| formula | space group | system | theory | remark | result |
|---|---|---|---|---|---|
| gas-phase ligand exchange Ta((CH3)3CN)(N(CH3)2)3 + Al(CH3)2Cl → Ta((CH3)3CN)(N(CH3)2)2Cl + Al(N(CH3)2)(CH3)2 | - | - | ωB97M-V//ωB97X-D3(BJ) | not checked against measurements | ΔH of reaction at 298 K -17.5 kJ/mol; ΔGr at 1 bar and 100 °C -17.2 kJ/mol; ΔGr at 1 bar and 200 °C -17.3 kJ/mol; ΔGr at 1 bar and 300 °C -17.4 kJ/mol; ΔGr at 1 bar and 400 °C -17.5 kJ/mol |
| amorphous phase of HfAl2O5 | - | reaction Hf-O + H2 → Hf-H + H-O of one molecule with one Hf-O bond, for one 2.07 Å Hf–O bond giving a low product, where the attacked Hf has 7 O nearest neighbours and the leaving O has 2 Al and 1 Hf at 103° and 104° to the bond | r2SCAN+rVV10 | a learned potential made the glass; rough, as the saddle's unstable mode wasn't resolved; the attacked bond doesn't fully break; a higher saddle may lie on the way | ZPE correction to the barrier measured from the separated reactants (free gas and empty glass) 0.20 eV |
| amorphous phase of In-Ga-Zn-O with 4:1:1 cation stoichiometry | - | O atom (bonded to 1 In and 2 Ga; to 2 In and 2 Ga without the defect; 3.42 Å from the defect) at interstitial H (charge -1; as a hydroxyl; nearest metals Zn at 2.4 Å, In at 2.6 Å, In at 2.7 Å, In at 3.0 Å and In at 3.3 Å) | LAK on r2SCAN geometries | such values missed their lab check; a learned potential made the glass; metals trap two of the electrons, and in HSE06 such forms are almost never as stable as charge +1; includes a lasting rearrangement of the glass | ¹⁷O quadrupolar coupling constant C_Q 3.35 MHz |
| BH3(ads) → BH2(ads) + H(ads) on Mo(321) at a Cl precoverage of 7.2 nm⁻² | - | periodic surface cell of 1.11 square nanometres | rev-vdW-DF2 | this method missed its lab check on clean surfaces' barriers; the layer rearranges into a higher form than its reference, and a lower one may exist; any barrier to entering the layer is left out | transition-state energy relative to the gas-phase reactant -2.34 eV |
| single Ir interstitial in H-free a-SiOC containing 9% C | - | in charge state 0, mean value across supercells | DD-PBE0 on r2SCAN geometries | not checked against measurements; the glass is a bond-switching model | diffusion barrier for 10 Å of travel starting at the global-minimum site 2.56 eV |
| O transfer from adsorbed cyclo[CH(O)CH2CH2CHCHCH2CH2CH] to the Rh(100) surface to form adsorbed cod | - | cod: 1,5-cyclooctadiene | r2SCAN+rVV10//rev-vdW-DF2 | not checked against measurements | reaction energy for separately adsorbed reactants and products -0.28 eV |
| zinc-blende GaAs | F-43m, cubic | Cl-for-As substitution, M_tot = 0 μ_B at q = +2, M_tot = 1 μ_B at q = +1 | r2SCAN meta-GGA | one charge is never the lowest (negative U); one charge would lose its carrier to a band; such barriers missed their lab check, and real ones can be far lower | electron capture barrier Eb (classical, CCD, initial charge state q = +2) 0.09 eV |
| β-Si3N4(0001) (NH2: 6.0/nm², NH: 6.0/nm²) | - | reaction N-SiMe(NMe2)2* + NH3 → N-SiMe(NH2)(NMe2)* + HNMe2 (co-reactant's ligand exchange; following N-H* + SiMe(NMe2)3 → N-SiMe(NMe2)2* + HNMe2; the grafted Si is bonded to one NH of the surface), computational cell spanning 1.50 nm^2 | transition-state theory on rev-vdW-DF2//r2SCAN+rVV10 | r2SCAN+rVV10 missed its lab check on barriers | common logarithm of the rate coefficient in s⁻¹ for reaction from the adsorbed state at T = 300 °C -2.4; common logarithm of the rate coefficient in s⁻¹ for reaction from the adsorbed state at T = 400 °C -0.5 |
| amorphous In-Ga oxide (In:Ga = 1:1) | - | O atom (bonded to 1 In and 2 Ga; 2.99 Å from the defect) at interstitial H (charge -1; as H on metal; nearest metals Ga at 1.5 Å, Ga at 2.6 Å, Ga at 2.9 Å, In at 2.9 Å and Ga at 3.0 Å) | LAK on r2SCAN geometries | such values missed their lab check; a learned potential made the glass; usually not the lowest form at this charge; includes a lasting rearrangement of the glass | ¹⁷O quadrupolar coupling constant C_Q 5.01 MHz |
| crystalline Si3Ge (P-4m2) with 3.8×10²⁰ cm⁻³ of Tl impurities at 3.12% Ge-site occupancy | - | ordered alloy, periodically repeated neutral dopants, lattice constants fixed at the undoped r2SCAN values, no SOC | HSE06 on r2SCAN geometries | not checked against measurements | Fermi-surface spectral weight of the unfolded band 67 %; fraction of the band's weight on thallium at the Fermi surface 9.2 %; replaced-atom character of the undoped band at the Fermi surface 1.1 % |
| Si0.5Ge0.5(001)/SiO2 interface with Si0.5Ge0.5 pseudomorphically strained to Si | - | Si dangling bond (backed by two Si and one Ge, a centre of the Pb family) near the interface, 0.9 Å into the Si0.5Ge0.5 from interface 1, total charge 0, reaction: Si-H + H2O → Si-OH + H2 | HISS | one path at one site in one model; not checked against measurements | Ea,rev 2.02 eV |
| amorphous SiBCN with 8% H (modelled as Si28B24N54C8H10) | - | reaction Si-N + HBr → Si-Br + H-N of one molecule with one Si-N bond, at one 1.69 Å bond picked as typical, with the attacked Si bonded to 3 N and 1 C, and the leaving N to 1 H and 2 Si at angles of 110° and 123° to the bond, in the product | r2SCAN+rVV10 | the glass is a bond-switching model; other bonds change too; the molecule splits at another bond first | Bader charge on the attacked Si atom 2.94 e; net Bader charge on the departing N -1.66 e; QTAIM charge of the molecule's Br atom -0.73 e; Bader charge of the transferred hydrogen 0.43 e |